Calculated properties

crystal & space group & case & theory & remark & magnetic moment [μ_B/atom] \\
\hline
Ti$_{2}$CuPd$_{5}$ intermetallic & I4/mmm, tetragonal & - & HSE06 & - & 0.2 \\
CoCu$_{2}$In$_{2}$ intermetallic & P3m1, trigonal & pressure: 4 GPa & r2SCAN & doubtful & 0.3 \\
Hf$_{2}$VPt intermetallic & Fm$\bar{3}$m, cubic & - & r2SCAN & - & 0.3 \\
CdI2-type VI$_{2}$ & - & -3% uniaxial deformation along [1$\bar{1}$00] & DD-RSH-CAM & - & 1.0 \\